Sb₂SSeTe in #12, 2D slab, 3-layer | HSE06+D3(BJ) | ionization potential (IP) 5.0 eV
(101̄0) SnGe surface in #186, 7.5-Å-thick slab passivated with hydrogen | HSE06 | ionization potential (IP) 4.9 eV
pyrite-type PbO2 in Pa-3, (001) surface, 5.4 Å film | HSE06 | ionization potential (IP) 8.4 eV
(112̄0) SrMg₂F₆ surface in #162, 7.9 Å thick film | LDA | ionization potential (IP) 8.4 eV
(100) AlB₂P₂As surface in #5, 10.3 Å thick film | vdW-DF3-opt1 | ionization potential (IP) 5.0 eV
RbHS in P21/m, (010) surface, 20.2 Å film | HSE12s | ionization potential (IP) 5.4 eV
(110) delta-TaNO surface, 9.7 Å thick film | r2SCAN+rVV10 | ionization potential (IP) 6.6 eV
(100) CuNb₂O₆ surface in #2, 3.6 Å thick film | r2SCAN (remark: not the ground state) | ionization potential (IP) 6.3 eV
(100) K₂PdS₂ surface in #71, 7.2 Å thick film | r2SCAN | ionization potential (IP) 3.1 eV
Al₆TeSe₅, 2D slab | r2SCAN | ionization potential (IP) 5.5 eV
(100) HgTlCl surface in #129, 10.9 Å thick film | PBEsol | ionization potential (IP) 4.8 eV
La₃CuO₆, (110) slab, thickness: approx. 10 Å, indexing: ordered cell, substitution: Se for outermost O | OFR2 | ionization potential (IP) 5.5 eV
Zr₃Se₄Te₂, 2D slab | HSE06 (remark: doubtful) | ionization potential (IP) 5.5 eV
Mo2SSe2Te, sheet | LDA (remark: doubtful) | ionization potential (IP) 5.2 eV
(311) Si surface, 6.6-Å-thick slab passivated with hydrogen | HSE06 | ionization potential (IP) 5.7 eV
(010) Ta₃O₇F surface in #65, 5.3 Å thick film | PBEsol | ionization potential (IP) 5.9 eV